Calculated properties

| Compound | Symmetry | System | Functional | Remark | Result |
|---|---|---|---|---|---|
| Np | No. 129 | - | DFT-HSE06 | - | density of states within about 0.2 eV of the Fermi level 1.119 states/eV per atom |
| C1 Sn1(11-20) surface | No. 166 | 3.5 Å film | PET-MAD-S 1.6 (machine-learned potential) | - | surface energy 0.56 J/m² |
| Hf2 Se2 Te4 Ti1 | - | neutral titanium-on-tellurium antisite defect (TiTe) (next to 3 Hf) in a sheet, 27-atom cell | DFT-r2SCAN | doubtful | work function 4.36 eV |
| As8 Ga5 In3 | No. 42 | germanium-for-arsenic substitution (GeAs) (next to 4 Ga), 1 in 16 | SOGGA | - | theoretical gap between filled and empty levels 0.000 eV |
| Ca1 Pd6 Y1 | No. 187 | neutral interstitial hydrogen (H_i), 24-atom cell | DFT-r2SCAN | - | largest shift of a host atom 0.062 Å |
| Ca5Ge3O11 | P-1 | Si substituting for Ge (site 3 of 3), 1 in 6 | r2SCAN+D3(BJ) | - | theoretical widest gap near the Fermi level 4.245 eV; theoretical gap between filled and empty levels 4.245 eV |
| Ge3 N8 Si1 Zr2 | No. 44 | neutral missing zirconium atom (VZr), 28-atom cell | DFT-r2SCAN | - | mean outward shift of the defect site's first shell of neighbours 0.010 Å; largest shift of a host atom 0.347 Å |
| Fe5 Ge1 Ni6(001) surface | No. 71 | 5.2 Å film | DFT-r2SCAN | - | density of states within about 0.2 eV of the Fermi level 0.741 states/eV per atom; largest spin moment on one atom 3.310 μB |
| Mo3 S5 Te3 Zr1 | No. 156 | arsenic-for-sulfur substitution (AsS) (site 4 of 5), 1 in 20 | r2SCAN+D3(BJ) | - | lattice constant a 3.352 Å; lattice constant c 26.21 Å; mean distance from the doped site to its 3 nearest neighbours 2.586 Å; change in volume per atom 0.394 % |
| Co1 Ni2(110) surface | No. 15 | 10.6 Å film | DFT-PBEsol | - | surface energy 2.94 J/m² |
| La1 O3 V1 | No. 167 | neutral missing vanadium atom (Va_V), 30-atom cell | DFT-PBEsol | not the ground state | density of states within about 0.4 eV of the Fermi level 0.455 states/eV per atom; spin polarisation near the Fermi level 77.67 %; net spin moment of the cell 6.999 μB; largest spin moment on one atom 1.229 μB |
| Al3 Nb1 Pd2 | No. 123 | - | DFT-r2SCAN | - | density of states within about 0.2 eV of the Fermi level 0.302 states/eV per atom |
| B1 Ir6 Sc2 | No. 225 | - | DFT (LDA) | doubtful: it includes the strain energy of another functional's geometry | formation energy -0.76 eV per atom |
| Ti1 Zn6 Zr5(010) surface | No. 65 | 20.7 Å film | r2SCAN+rVV10 | - | density of states within about 0.2 eV of the Fermi level 0.489 states/eV per atom |
| Cd2 Ra1 Sb2(10-11) surface | No. 164 | 11.1 Å film | DFT-r2SCAN | - | electron affinity 3.00 eV |
| Cr1 Mo2 N4 V1(11-20) surface | No. 156 | 5.5 Å film | DFT (LDA) | doubtful: it includes the strain energy of another functional's geometry | surface energy 3.02 J/m² |